Simulation summary

Crystal & Symmetry & Method & Average nearest-neighbor distance around Pt (CN = 4) [angstrom] \\
\hline
La4CuPtO8 & Cmmm & DFT (PBEsol) & 2.025 \\
Pd3PtSe4S4 & P-1 & DFT (PBEsol) & 2.338 \\
PtPdGe & Pm & DFT (PBEsol) & 2.541 \\
Pt₅Pd₃Se₈ & P1 & DFT (PBEsol) & 2.437 \\